{"formula": "Al2O3 (amorphous, 7.2 surface OH per nm²)", "case": "surface O atom (bonded to H and Al, and to Hf of the adsorbate; donating an H bond to O; 0.6 Å below the adsorbate-free surface's top heavy atom) beside intact adsorbed Hf(MeCp)2Me(OMe), adsorption density 0.45 nm⁻²", "xc": "HSE06 ΔSCF on r2SCAN+rVV10 geometries", "remark": "its lab check passed, but had no case like this; one small patch, and a learned potential made the glass; the surface is metastable, as it has a lower form; a bond of the surface opens", "O 1s binding energy (referenced to the vacuum level of the adsorbate-free surface, calibrated to one measured line) [eV]": 536.37, "O 1s binding energy shift relative to the substrate peak [eV]": 0.37}